formula & symmetry & functional & electronic contribution to the dielectric constant & minimum optical phonon frequency at q = 0 [1/cm] & maximum zone-center phonon frequency with LO-TO splitting [1/cm] & mean wavenumber of the polar vibrational modes [1/cm] \\
\hline
LiAl4O8H3 & R3m & r²SCAN & 2.87 & 48 & 2360 & 297 \\